Simulation summary

CoSi (cobalt monosilicide) (C2/m) by N12 => average volume per atom 11.5 Å³/atom
SnGa5Ba5 (P-6m2), +1.2% (0001) biaxial strain by DFT-r2SCAN => DOS near E_F (about ±0.4 eV) 0.355 states/eV per atom, strain-induced change in total energy 1.992 meV per atom, mean in-plane normal stress in the tension-positive convention 0.836 GPa
HfAgScS4 (Imma) by DFT-HSE06 => lattice parameter along the a axis 7.524 angstrom, b 7.604 angstrom, c lattice constant 10.73 angstrom, ρ_calc 4.972 g/cc, ⟨d_NN⟩ 2.525 angstrom, shortest bond length from Hf to its first coordination sphere 2.526 angstrom
Pd3Pt3Ge8 (P2/m), P2/m order with 0% unlike pairs by PET-OMat-S (machine-learned potential) => average volume per atom 18.2 Å³/atom
Pd5FeSb (P4/mmm) by DFT-PBEsol => elastic stiffness c33 227.1 GPa, elastic stiffness c44 89.13 GPa, maximum spin magnetic moment on a single atom 3.422 μ_B, Poisson's ratio (Hill) 0.327, longitudinal sound speed in the polycrystalline material 4.941 km s⁻¹, aggregate shear-wave velocity V_S 2.503 km s⁻¹
Ti4Zr2GeAs2 (Amm2) by LAK => DOS near E_F (about ±0.2 eV) 0.404 states/eV per atom
Al2Ga2NSb3 (Cm) by PET-OMat-S (machine-learned potential) => min. optical phonon freq. at Γ (imag. as negative) -108.1 1/cm
PdCo2CrN (P4/mmm) by DFT-PBEsol => DOS near E_F (about ±0.2 eV) 1.135 states/eV per atom, spin polarisation of the electronic states near the Fermi level 4.77 %, maximum spin magnetic moment on a single atom 1.686 μ_B
KRbP6 (P4/mcc) by DFT-PBEsol => electron effective mass m* 0.46 m_e
RaSr2PdO5 (Immm), -1.6% uniaxial strain along [010] by DFT-r2SCAN => maximum distance from Ra to its first-shell neighbors 2.968 angstrom, mean lateral strain ε_lat 0.326 %
Pd2GeS6 (C2/m) by DFT-PBEsol (remark: doubtful: it includes the strain energy of another functional's geometry) => formation enthalpy -0.30 eV atom⁻¹
LaLiCdAs2 (P3m1) by DFT-r2SCAN => polycrystalline shear modulus in the Voigt-Reuss-Hill approximation 38.36 GPa, Young's modulus (Voigt–Reuss–Hill average) 94.92 GPa, elastic stiffness c11 113.0 GPa, elastic stiffness c12 31.09 GPa, elastic stiffness c13 36.47 GPa